DFT results

- Y2Si2O7(110)/CaGe2O5(10-1) interface: r²SCAN+rVV10 with HSE06 band edges valence offset (film less substrate) -0.205 eV, conduction offset (film less substrate) 1.74 eV
- CaTiO3(100)/ScPdSb(110) interface, lattice match 2: r²SCAN+rVV10 with HSE06 band edges valence offset (film less substrate) -4.05 eV, conduction offset (film less substrate) -0.521 eV
- Ta2C(01-11) grown on NbIr(101): r²SCAN+rVV10 work of separation 4.38 J/m², shortest distance across 2.27 Å, contact potential 0.218 eV
- 2D heterostructure BiBrTe/PtTeSe: r²SCAN+rVV10 binding energy 13.4 meV/Å², spacing 3.50 Å, interface dipole -0.150 eV
- CsPbCl3(100) grown on SrTiO3(100): r²SCAN+rVV10 work of separation 1.06 J/m², shortest distance across 2.60 Å, interface dipole 0.215 eV
- I4/mmm Y2BiO2(103) on Fm-3m MgO(100): r²SCAN+rVV10 shortest distance across 2.05 Å, interface dipole 0.913 eV
- Fm-3m Al(111) on I-42m Cu2CdSnTe4(101), fit 4: r²SCAN+rVV10 shortest distance across 2.71 Å, interface dipole -0.547 eV
- ZrGeO4 (space group I41/a): r2SCAN magnetic moment 0.0 μB per atom
- RbPrSe2(10-11) grown on InP(110), lattice match 3: r²SCAN+rVV10 work of separation 0.442 J/m², shortest distance across 2.63 Å, interface dipole -1.50 eV
- Fm-3m Li2O(111) on R-3m RbPrSe2(0001): r²SCAN+rVV10 work of separation 0.184 J/m², shortest distance across 2.59 Å, interface dipole 0.298 eV
- R-3m KBiS2(10-14) on Fm-3m NaBr(100): r²SCAN+rVV10 with HSE06 band edges valence offset (film less substrate) 1.20 eV, conduction offset (film less substrate) -2.44 eV
- SnSe2 monolayer contacted by PdBi2: r²SCAN+rVV10 with HSE06 band edges (remark: this method failed a lab check: a barrier's change between two contacts, against spectra) electron barrier 0.0622 eV, hole barrier 1.37 eV
- magnesium zinc selenide (MgZn3Se4) (space group I-42m, No. 121): HSE06 least vertical distance from the electrons' band to the next, near its edge, in HSE06, up to 5 eV 1.16 eV
- Li3N(10-10) grown on Si(110): r²SCAN+rVV10 work of separation 1.84 J/m², shortest distance across 1.74 Å, interface dipole -2.33 eV
- ZrS2(0001)/monoclinic BiVO4(110) interface: r²SCAN+rVV10 with HSE06 band edges valence offset (film less substrate) -0.260 eV, conduction offset (film less substrate) -1.73 eV
- P-6m2 NbN(10-10) on F-43m ZnSe(110): r²SCAN+rVV10 shortest distance across 2.09 Å, interface dipole -0.193 eV